formula & system & functional & remark & energy of the segregated solute minus that of the solute on a substitutional site in bulk Mo [eV] \\
\hline
In impurity at the bcc-Mo Σ13(431)[-111] STGB & most compressed Mo substitutional site, solute coverage 1/1.01 nm⁻² & DFT (r2SCAN) & this method missed its lab check & -0.13 \\